When As_Ga near the Al2O3/cation-terminated In0.5Ga0.5As(001) interface (depth 3.1 Å into In0.5Ga0.5As from interface 1 (top cation-terminated In0.5Ga0.5As(001)/Al2O3 interface), bonded to 4 As) is calculated with HISS (remark: one site in one model; the defect moves or rebonds away from this site; the same calculation in HSE06 missed its lab check), the defect transition level (+1/0) above E_V of In0.5Ga0.5As is 0.54 eV.